RPBE//rev-vdW-DF2 predicts that Si3H8* → SiH3SiH2SiH2* + H* on I-precovered, Si-terminated NbSi2(10-12) (5.2 I/nm²) (1.53 nm² cell) (remark: the layer rearranges into a higher form than its reference, and a lower one may exist; the surface itself rearranges; no saddle, as the path falls straight to the products) has an energy of the proposed path's top above the separately adsorbed products of 0.74 eV.